DFT results

* monoclinic HfO2 (space group #14), nitrogen in an interstitial position, net spin 0 μB at charge -1 and 1 μB at charge -2: DD-r2SCAN (remark: a lower electronic state was found; one charge is never the lowest (negative U); one vibration describes it poorly; the host also self-traps holes; such values missed their lab check) full width at half maximum of the emission band at 0 K for hole capture at charge -2 0.56 eV